Calculated properties

According to rev-vdW-DF2//r2SCAN+rVV10, the reaction Al* + 3 F* + Si(CH3)3(OCH3)(g) → Al vacancy + AlF2(OCH3)(g) + SiF(CH3)3(g) at a top Al atom (originally bonded to 2 O and 2 F) on amorphous Al2O3 with 7.2 F per nm² (1.11 nm² cell) (remark: r2SCAN+rVV10 missed its lab check on which materials etch; one patch of a glass that a learned potential made; the surface is metastable, as it has a lower form) has an overall reaction energy per atom removed of 2.72 eV.
According to PBEsol (partly with r2SCAN force constants) + T-matrix and Boltzmann transport, a Hf-for-In substitution (Hf_In) in InAs (indium monoarsenide) (+1 charge state, excluding phonon scattering by free carriers) (remark: the same calculation in r2SCAN missed its lab check on dopants that give free carriers; the defect's scattering is probably a little low; the host's gap nearly or wholly closes in this functional) has a lattice thermal conductivity at 300 K (1e17 defects/cm³) of 20.8 W/(m K), a lattice thermal conductivity at 300 K (1e18 defects/cm³) of 20.6 W/(m K), a lattice thermal conductivity at 300 K (1e19 defects/cm³) of 19.0 W/(m K), a lattice thermal conductivity at 300 K (1e20 defects/cm³) of 12.7 W/(m K) and a lattice thermal conductivity at 300 K (1e21 defects/cm³) of 5.76 W/(m K).
At the ωB97M-V//ωB97X-D3(BJ) level, the gas-phase dissociation AlMe(SiH3)⁺ → AlMe + SiH3⁺ (remark: not checked against measurements) shows a dissociation energy at 0 K of 3.23 eV.
According to ωB97M-V//ωB97X-D3(BJ), gaseous [CuI]2 (name: copper monoiodide dimer) has a vertical ionization energy of 8.88 eV.
According to PBEsol on r2SCAN+rVV10 geometries, a free-standing β-Ga2O3 (001) slab (C2/m phase) with 6 cation layers (2×1 slab with H2O adsorbed on both sides, 4 per 37 Å² on each, indexed to a 12.2 × 3.0 × 5.8 Å cell) (remark: not checked against measurements; some molecules are loosely bound and turn easily; sensitive to the arrangement of H) has a magnitude of the difference between its faces' vacuum levels of 0.00 eV.
At the r2SCAN+rVV10 level, a 4-atom Cu cluster on Ru(0001), with a full layer of H in fcc hollows (remark: this method missed its lab check; reactions weren't searched for, so a lower one may exist) shows an energy of a form that breaks surface bonds, relative to the lowest intact form of -0.39 eV.
According to r2SCAN+rVV10 with HSE06 band edges, interstitial Mo in wurtzite CdSe [P63mc] (remark: a lower state may be missing; spin-orbit coupling matters here, and is left out; less sure for a partly filled d or f shell) has a transition level above valence band (+2/+1) of 1.39 eV and a transition level below conduction band (+2/+1) of 0.19 eV.
According to r2SCAN+rVV10, a single Mo atom adsorbed on monolayer 1T-HfS2 (remark: this method missed its lab check on metal adatoms) has an adsorption energy from the free atom (negative if bound) of -3.076 eV.
According to HISS, Al on Hf's site in monoclinic HfO2 [P21/c] (net spin 1 μB at charge 0 and 0 μB at charge -1) (remark: the same atoms are lower as another defect; the carrier changes its orbital on the way; such barriers missed their lab check, and real ones can be far lower) has a Marcus capture barrier (electron capture at charge 0) of 2.09 eV.
According to optB88-vdW//r2SCAN+rVV10, the reaction N-H* + MoO2Cl2 → N-MoO2Cl* + HCl at a full inhibitor layer of benzoic acid (bound by PhCOOH + NH2* → C7H5O2* + NH3; 4.3 per nm²), less one molecule per cell, on NH2/NH-terminated amorphous Si3N4 (4.3 NH2/nm², 4.3 NH/nm²) (slab cell with a surface area of 1.16 nm²) (remark: not checked against measurements; its edge-sharing tetrahedra may be unusually reactive; one patch of a glass that a learned potential made; the slab has a lower form) has a reaction energy (from the separated reactants to the adsorbed products) of 0.18 eV and a reaction energy (from the separated reactants to the separated products) of 0.07 eV.
According to ωB97M-V//ωB97X-D3(BJ), the gas-phase dissociation HfCl3(NSi2H6)⁻ → HfCl2(NSi2H6)⁻ + Cl (remark: not checked against measurements) has a dissociation energy at 0 K of 4.94 eV.
At the r2SCAN meta-GGA level, B bound to the Rh vacancy in RhAl (rhodium aluminide) [Pm-3m] (remark: not checked against measurements) shows a log10 of the vacancies per host atom needed to trap half of the B (100 °C) of -20.7, a log10 of the vacancies per host atom needed to trap half of the B (400 °C) of -11.9 and a log10 of the vacancies per host atom needed to trap half of the B (800 °C) of -7.9.
At the ωB97M-V/SMD//B3LYP-D4 with no outer waters level, aqueous-phase [Cu(C2HO4)(H2O)2] (roughly seesaw, singlet, ligand bound by 2 carboxyl O, protonated at carboxyl O; ligand, in any protonation state: oxalate) shows a lowest Wiberg bond order from Cu to the ligand's carboxyl O of 0.04, a highest Wiberg bond order from Cu to the ligand's carboxyl O of 0.18, a lowest Wiberg bond order from Cu to water of 0.07 and a highest Wiberg bond order from Cu to water of 0.16.
According to transition-state theory on rev-vdW-DF2//r2SCAN+rVV10, the etch step (*O)3Hf(OH) + HF(g) + H2O(g) → (*O)3HfF + H2O(g) + H2O(g) (HF replacing OH, with H2O as the proton's relay; Hf in place of the reacting Si atom) on OH-terminated SiO2(101) (α-cristobalite, single silanols, 4.9 OH nm⁻²) (1.63 nm² slab model) (remark: r2SCAN+rVV10 missed its lab check on barriers; a barrierless path may exist; the products lie above the transition state; the saddle may be that of another motion) has a log10 of the rate constant of crossing the barrier in s⁻¹ (from an intermediate, 25 °C) of 2.8, a log10 of the rate constant of crossing the barrier in s⁻¹ (from an intermediate, 250 °C) of 7.5 and a log10 of the rate constant of crossing the barrier in s⁻¹ (from an intermediate, 600 °C) of 10.1.
At the DD-r2SCAN level, the H–Au complex (H_i–Au_Si) in Si (elemental silicon) (total magnetic moment 1 μB for q = -1 and 0 μB for q = -2) (remark: from an extrapolated curve; such barriers missed their lab check, and real ones can be far lower) shows a classical capture barrier from the configuration-coordinate curves (hole capture at charge -2) of 2.32 eV.
At the ωB97M-V//ωB97X-D3(BJ) level, the AsOBr2⁻ + Br dissociation channel of isolated AsOBr3⁻ (remark: not checked against measurements) shows a dissociation energy at 0 K of 1.01 eV.